Calculated properties

[r2SCAN+rVV10] supported Sn_6 cluster on W(110) with a half-monolayer (2×1) adlayer of O in 3-fold hollows, most stable structure located, not reacted with the substrate (remark: this method missed its lab check; a larger cell may hold a lower, longer shape; the flat form isn't level): energy to split into adsorbed clusters of 4 and 2 atoms = 0.18 eV